DFT results

When interstitial H in amorphous In-Ga-Zn-O with an In:Ga:Zn atomic ratio of 5:1:6 (mean over sites) is calculated with HISS + transition-state theory with r2SCAN prefactors (remark: a learned potential made the glass; not checked against measurements), the log10 of the proton hop rate (s⁻¹) to another O, lowest-barrier hop, charge state +1, 100 °C is 5.0, the log10 of the proton hop rate (s⁻¹) to another O, lowest-barrier hop, charge state +1, 250 °C is 7.3 and the log10 of the proton hop rate (s⁻¹) to another O, lowest-barrier hop, charge state +1, 400 °C is 8.4. We ran r2SCAN + Boltzmann transport with a constant relaxation time on D019 ZrNi3 in P63/mmc (r2SCAN structure) (remark: this method missed its lab check on Hall coefficients for a constant mean free path; a component's sign depends on the scattering that is assumed; so anisotropic that a polycrystal's value can lie far from the mean) and found that its low-field ordinary Hall constant at 295 K for a field applied along the a direction (positive if hole-like) is 17.8 ×10⁻¹⁰ m³/C, its R_H (ordinary, B → 0, B ∥ c, T = 295 K, negative if electron-like) is 49.9 ×10⁻¹⁰ m³/C and its low-field ordinary Hall constant at 295 K, averaged over field directions (positive if hole-like) is 28.5 ×10⁻¹⁰ m³/C. When the reaction CH3C(O)CHCHCHC* → CH2C(O)CHCHCHC* + H* on Rh(211) is calculated with optB88-vdW//rev-vdW-DF2 (remark: not checked against measurements), the Δ_rE for separately adsorbed species is 0.14 eV. We ran RPBE ΔSCF on r2SCAN+rVV10 geometries on an N atom (in C6H18HfN3; bonded to 2 C and Hf) of the adsorbed product of the step Hf(NMe2)4 → Hf(NMe2)3* + NMe2* on clean W(110) (coverage 0.88 per nm²) (remark: its lab check passed, but had no case like this; the product may have lower forms; the hole is probably overscreened in this small cell; a charge-transfer final state, so the main line may lie higher) and found that its N 1s core-electron binding energy (CEBE) from E_F on a scale anchored to one measured line is 398.14 eV. When B at the Rh(111)/3C-SiC(111) coincidence interface with Si-terminated SiC (most stable interstitial site, one solute atom per 0.75 nm², matched at 4:3 surface cells, rotated by 30°, SiC strained by 0.7% and 0.7%) is calculated with r²SCAN (remark: not checked against measurements; an idealized interface, with no sites tried inside the SiC), the impurity segregation energy, bulk Rh interstitial site as zero (negative = exothermic segregation) is -0.31 eV. We ran r2SCAN-D4//ωB97X-D3(BJ) on the gas-phase abstraction GeCl4 + SiCl3 → GeCl3 + SiCl4 and found that its heat of reaction ΔH at 298 K is -71.8 kJ mol⁻¹. We ran PW6B95-D3(BJ)//ωB97X-D3(BJ) on gaseous RuO2(OSi(OH)3)2 and found that its singlet–triplet gap (E_T − E_S) is 19.5 kJ mol⁻¹. When the gas-phase dissociation C6H5Cl⁻ (much stretched) → C6H4Cl (SMILES Clc1[c]cccc1) + H⁻ (parent molecule: chlorobenzene) is calculated with ωB97M-V//ωB97X-D3(BJ) (remark: not checked against measurements; the ion is at best metastable), the ΔE_diss(0 K) is 3.79 eV. We ran PBEsol (partly with r2SCAN force constants) + T-matrix and Boltzmann transport on the P_Si defect in zinc-blende Ge0.5Si0.5 in F-43m, No. 216 (ordered model, charge +1, no free-carrier scattering, 1e20 defects/cm³) (remark: the same calculation in r2SCAN missed its lab check on dopants that give free carriers; the real, disordered material conducts heat much less well) and found that its lattice thermal conductivity κ_L at room temperature in the mass-only approximation for defect scattering is 108 W/m-K and its LTC at room temperature with the defect modelled solely by changes in interatomic force constants is 99.6 W/m-K. We ran r2SCAN+rVV10 on the F/NH-terminated β-Si3N4(0001) surface (6.0 F and 6.0 NH per nm²) after replacement of 1.3 N atoms per nm² with 3 F each (1.50 nm² cell) (remark: a rebuilt layer, which a real surface needn't reach; from a provisional projection) and found that its back-bond strength as mean ICOHP before modification, Si–N bonds that stay intact at surface Si bonding to 1 added F is -8.29 eV and its mean ICOHP of remaining silicon–nitrogen back bonds after the modification at surface Si attached to 1 added F is -8.52 eV. When gas-phase BCl2(OH2) fragmenting into BCl(OH2) and atomic chlorine is calculated with CCSD(T)//ωB97X-D3(BJ) (remark: not checked against measurements; a ligand is only loosely held, with no true bond), the D_0 is 3.50 eV. We ran B2GP-PLYP-D3(BJ)//ωB97X-D3(BJ) on the gas-phase dissociative ionization e⁻ + AlMe(dmae) → AlMe + dmae⁺ (rearranged) + 2 e⁻ (dmae: 2-dimethylaminoethoxo) (remark: not checked against measurements) and found that its thermodynamic threshold (T = 0 K) is 8.92 eV. When a surface Ru atom (bonded to 6 Al and 4 Ru, and to C of the adsorbate; 0.1 Å above the adsorbate-free surface's top heavy atom; one of 2 alike) beside reacted InMe3 (split into CH3In (on Al and Ru) and 2 × CH3 (on Al and Ru)) on bare, unpassivated (110) RuAl (coverage 1.00 per nm²) is calculated with r2SCAN ΔSCF on r2SCAN+rVV10 geometries (remark: its lab check passed, but had no case like this; its calibration, in a metal, may not carry over; other products may be lower), the Ru 3d5/2 core-electron binding energy (CEBE) from E_F on a scale anchored to one measured line is 278.79 eV. When one N2 molecule in SiOCN (amorphous, 11 at% H, model formula Si40O40N18C10H14) (at one cell's bottleneck, in a ring of 11 Si, 2 C, 2 N and 7 O atoms, centred 2.24 Å from the nearest atom of the undisturbed glass, closest contact N to H 2.41 Å) is calculated with r2SCAN on r2SCAN+rVV10 geometries (remark: not checked against measurements; the glass is a bond-switching model; for the intact gas, which may also react with the glass), the permeation barrier (highest point on the lowest-barrier path through the glass, relative to the free gas) is 0.40 eV and the diffusion barrier (highest point on the lowest-barrier path through the glass, relative to the lowest-energy site) is 0.48 eV. When gaseous FeF2 (name: iron difluoride) is calculated with binary-encounter-Bethe (BEB) theory on Hartree-Fock orbitals with an ωB97M-V threshold (remark: not checked against measurements; Hartree-Fock's electronic state may differ from DFT's), the k_iz (Maxwellian, T_e = 2 eV) is 1.7e-17 m³/s, the k_iz (Maxwellian, T_e = 3 eV) is 2.5e-16 m³/s, the k_iz (Maxwellian, T_e = 5 eV) is 2.7e-15 m³/s and the k_iz (Maxwellian, T_e = 10 eV) is 2.1e-14 m³/s. When BH2Cl(a) → BHCl(a) + H(a) on the Cu(111) facet is calculated with harmonic transition-state theory on RPBE//rev-vdW-DF2, the decadic logarithm of the forward rate coefficient in s⁻¹ at 200 °C is 9.3, the decadic logarithm of the forward rate coefficient in s⁻¹ at 300 °C is 10.0, the decadic logarithm of the forward rate coefficient in s⁻¹ at 400 °C is 10.5, the log10 of the reverse rate constant in s⁻¹ at 300 °C, per site at unit coverages is 10.9 and the common logarithm of the reaction probability per molecule striking the surface from the gas at 300 °C is -4.7.